Calculated properties

Calculations on an indium interstitial (Inᵢ) in In₃GaP₄ (space group P4̄3m) with hybrid DFT (HSE06) yield a (+3/+2) level relative to the valence band maximum of 0.41 eV, a (+3/+2) level's depth below the conduction band minimum of 1.16 eV, a (+2/+1) level relative to the valence band maximum of 0.68 eV and a (+2/+1) level's depth below the conduction band minimum of 0.89 eV.

With hybrid DFT (HSE06), we obtain for interstitial Cu in amorphous La2Si2O7 (mean over sites) (remark: this method failed its lab check; a learned potential made the glass) a (+2/+1) level relative to the valence band maximum of 1.94 eV, a (+2/+1) level's depth below the conduction band minimum of 3.89 eV, a (+1/0) level relative to the valence band maximum of 4.90 eV, a (+1/0) level's depth below the conduction band minimum of 0.94 eV, a (0/−1) level relative to the valence band maximum of 4.04 eV and a (0/−1) level's depth below the conduction band minimum of 1.79 eV.

Calculations on substitutional sulfur on the germanium site (S(Ge)) in zinc-blende GeSi with DD-RSH-CAM (remark: further charges may be stable) yield a (+2/+1) level relative to the valence band maximum of 0.25 eV, a (+2/+1) level's depth below the conduction band minimum of 0.76 eV, a (+1/0) level relative to the valence band maximum of 0.64 eV and a (+1/0) level's depth below the conduction band minimum of 0.37 eV.

Calculations on substitutional magnesium on the yttrium site (Mg(Y)) in tetragonal barium yttrium tantalate with r2SCAN with HSE06 band edges yield a (0/−1) level relative to the valence band maximum of 0.88 eV and a (0/−1) level's depth below the conduction band minimum of 4.19 eV.

With r2SCAN with HSE06 band edges, we obtain for Nb on Ti's site in MgTi2O2(PO4)2 (space group P21/c) (remark: further charges may be stable) a (+1/0) level relative to the valence band maximum of 4.18 eV and a (+1/0) level's depth below the conduction band minimum of 0.89 eV.

Calculations on V on Bi's site in Bi2O2(SeO4) (space group Ccce) with r2SCAN with HSE06 band edges yield a (+2/0) level relative to the valence band maximum of 1.22 eV, a (+2/0) level's depth below the conduction band minimum of 2.31 eV, a (0/−2) level relative to the valence band maximum of 2.10 eV and a (0/−2) level's depth below the conduction band minimum of 1.42 eV.

Calculations on V on Zn's site in Ca3Cu2Zn2As4 (space group P-3m1) with hybrid DFT (HSE06) yield a (0/−1) level relative to the valence band maximum of 0.51 eV and a (0/−1) level's depth below the conduction band minimum of 0.16 eV.

Calculations on a selenium vacancy defect (v(Se)) in ullmannite-type BiIrSe with hybrid DFT (HSE06) yield a (+2/+1) level relative to the valence band maximum of 0.27 eV, a (+2/+1) level's depth below the conduction band minimum of 0.91 eV, a (+1/0) level relative to the valence band maximum of 0.29 eV and a (+1/0) level's depth below the conduction band minimum of 0.88 eV.

Calculations on substitutional iron on the calcium site (Fe(Ca)) in Sr₂CaO₃ (space group P3̄m1) with r2SCAN with HSE06 band edges yield a (+3/+2) level relative to the valence band maximum of 0.36 eV and a (+2/+1) level relative to the valence band maximum of 1.00 eV.

Calculations on substitutional iron on the magnesium site (Fe(Mg)) in Mg₂InSbN₄ (space group Pmn2₁) with r2SCAN with HSE06 band edges (remark: further charges may be stable) yield a (+2/+1) level relative to the valence band maximum of 0.13 eV.

Calculations on substitutional carbon on the nitrogen site (C(N)) in Si₃₆.₃₆O₄₅.₄₅N₁₈.₁₈ glass (site-to-site average) with hybrid DFT (HSE06) (remark: this method failed its lab check in oxides; a learned potential made the glass; HSE06 spreads holes too much in silica; often metastable; the carrier often lies away from the defect) yield a (+2/+1) level relative to the valence band maximum of 0.13 eV and a (+2/+1) level's depth below the conduction band minimum of 5.32 eV.

With hybrid DFT (HSE06), we obtain for the hydrogen interstitial (Hᵢ) in rock-salt lead monotelluride a (+1/−1) level relative to the valence band maximum of 0.84 eV and a (+1/−1) level's depth below the conduction band minimum of 0.31 eV.

Calculations on substitutional bismuth on the lead site (Bi(Pb)) in PbSnTe₂ (space group R3m) with DD-RSH-CAM (remark: further charges may be stable) yield a (+1/−1) level relative to the valence band maximum of 0.03 eV and a (+1/−1) level's depth below the conduction band minimum of 0.39 eV.

Calculations on the tantalum-hydrogen pair (Ta(Mo)–Hᵢ) in 2H-moly disulfide with DFT (r2SCAN) (remark: at or just beyond a band edge in HSE06) yield a (0/−1) level relative to the valence band maximum of 1.11 eV.

Calculations on the hafnium-vacancy pair (Hf(Al)–v(O)) in theta-aluminum(III) oxide with hybrid DFT (HSE06) (remark: at or just beyond a band edge in HSE06) yield a (−1/−3) level relative to the valence band maximum of 6.72 eV and a (−1/−3) level's depth below the conduction band minimum of -0.15 eV.

With r2SCAN with HSE06 band edges, we obtain for a tungsten vacancy defect (v(W)) in double perovskite calcium magnesium tungstate a (+4/+3) level relative to the valence band maximum of 0.80 eV.

With r2SCAN with HSE06 band edges, we obtain for O vacancy in CaCrO4 (space group I41/amd) (remark: further charges may be stable) a (+2/+1) level relative to the valence band maximum of 1.83 eV, a (+2/+1) level's depth below the conduction band minimum of 1.86 eV, a (+1/0) level relative to the valence band maximum of 3.02 eV and a (+1/0) level's depth below the conduction band minimum of 0.68 eV.

With hybrid DFT (HSE06), we obtain for interstitial B in amorphous Nb2O5 (mean over sites) (remark: this method failed its lab check; a learned potential made the glass; the carrier often lies away from the defect) a (+2/+1) level relative to the valence band maximum of 3.90 eV, a (+2/+1) level's depth below the conduction band minimum of 0.41 eV, a (+3/+1) level relative to the valence band maximum of 3.81 eV and a (+3/+1) level's depth below the conduction band minimum of 0.50 eV.

With r2SCAN with HSE06 band edges, we obtain for substitutional gadolinium on the thorium site (Gd(Th)) in dithorium oxide phosphate (Th₂O(PO₄)₂) (space group Cmce) (remark: 4f levels left out) a (0/−1) level relative to the valence band maximum of 1.42 eV and a (0/−1) level's depth below the conduction band minimum of 5.53 eV.

Calculations on Ga on La's site in La2GaN3 (space group C2/c) (site 8f at 0.24 0.21 0.85) with r2SCAN with HSE06 band edges yield a (0/−1) level relative to the valence band maximum of 2.03 eV, a (0/−1) level's depth below the conduction band minimum of 0.60 eV, a (−1/−2) level relative to the valence band maximum of 2.08 eV and a (−1/−2) level's depth below the conduction band minimum of 0.55 eV.

With r2SCAN+rVV10 with HSE06 band edges, we obtain for Te on Mo's site in 2H-MoTe2 (space group P63/mmc) a (0/−1) level relative to the valence band maximum of 0.63 eV, a (0/−1) level's depth below the conduction band minimum of 0.55 eV, a (−1/−2) level relative to the valence band maximum of 1.18 eV and a (−1/−2) level's depth below the conduction band minimum of 0.01 eV.

With r2SCAN with HSE06 band edges, we obtain for the argon interstitial (Arᵢ) in rutile titanium(IV) oxide (space group P4₂/mnm) (remark: further charges may be stable) a (+2/0) level relative to the valence band maximum of 1.88 eV and a (+2/0) level's depth below the conduction band minimum of 1.50 eV.

With DD-RSH-CAM, we obtain for antisite tin on the arsenic sublattice (Sn(As)) in chalcopyrite BeSnAs₂ (space group I4̄2d) a (+1/0) level relative to the valence band maximum of 0.10 eV, a (+1/0) level's depth below the conduction band minimum of 1.23 eV, a (0/−1) level relative to the valence band maximum of 0.53 eV and a (0/−1) level's depth below the conduction band minimum of 0.80 eV.

With hybrid DFT (HSE06), we obtain for a germanium vacancy defect (v(Ge)) in chalcopyrite MgGeSb₂ (remark: further charges may be stable) a (0/−2) level relative to the valence band maximum of 0.76 eV and a (0/−2) level's depth below the conduction band minimum of 0.24 eV.

With r2SCAN with HSE06 band edges, we obtain for substitutional tungsten on the tantalum site (W(Ta)) in monoclinic lanthanum orthotantalate (space group P2₁/c) a (+1/0) level relative to the valence band maximum of 3.97 eV, a (+1/0) level's depth below the conduction band minimum of 1.06 eV, a (0/−1) level relative to the valence band maximum of 4.14 eV, a (0/−1) level's depth below the conduction band minimum of 0.89 eV, a (−1/−2) level relative to the valence band maximum of 4.77 eV and a (−1/−2) level's depth below the conduction band minimum of 0.26 eV.

With r2SCAN with HSE06 band edges, we obtain for substitutional chlorine on the oxygen site (Cl(O)) in CaPdP₂O₇ (space group Imma) (on the 16j site with fractional coordinates 0.22, 0.14, 0.44) a (0/−1) level relative to the valence band maximum of 1.60 eV and a (0/−1) level's depth below the conduction band minimum of 0.77 eV.

With r2SCAN with HSE06 band edges, we obtain for antisite yttrium on the barium sublattice (Y(Ba)) in BaY₄Si₅O₁₇ (space group P2₁/m) a (0/−1) level relative to the valence band maximum of 6.23 eV and a (0/−1) level's depth below the conduction band minimum of 0.41 eV.

With r2SCAN with HSE06 band edges, we obtain for the cobalt interstitial (Coᵢ) in m-zirconium(IV) oxide a (+4/+3) level relative to the valence band maximum of 0.36 eV.

With DFT (r2SCAN), we obtain for Ga on Si's site next to Sn on Si's site in diamond cubic Si (space group Fd-3m) a (0/−1) level relative to the valence band maximum of 0.09 eV.

With r2SCAN with HSE06 band edges, we obtain for substitutional nickel on the barium site (Ni(Ba)) in rhombohedral barium metatitanate (remark: this method failed its lab check on such levels) a (+2/+1) level relative to the valence band maximum of 0.85 eV.

Calculations on a hydrogen vacancy defect (v(H)) in alpha-Hf(HPO₄)₂·H₂O (4e Wyckoff site, (x, y, z) = (0.33, 0.77, 0.33)) with r2SCAN+rVV10 with HSE06 band edges yield a (0/−1) level relative to the valence band maximum of 2.34 eV and a (0/−1) level's depth below the conduction band minimum of 5.34 eV.

Calculations on substitutional niobium on the zirconium site (Nb(Zr)) in Hf₃ZrO₈ (space group P1) with r2SCAN with HSE06 band edges yield a (+1/0) level relative to the valence band maximum of 3.93 eV, a (+1/0) level's depth below the conduction band minimum of 1.85 eV, a (0/−1) level relative to the valence band maximum of 4.39 eV and a (0/−1) level's depth below the conduction band minimum of 1.39 eV.